Calculated properties

monoclinic (P21/c) HfO2 with Lu on 6.25% of the cation sites and compensating vacancies on 1.56% of the O sites, clamped to the polar phase's (111) plane at +2% biaxial strain, in its own lowest orientation, one quasi-random Hf30Lu2O63 cell; r²SCAN+rVV10; ⟨Z*⟩ of Lu: 3.83 e; ⟨Z*⟩ of Hf: 5.13 e; ⟨Z*⟩ of O: -2.56 e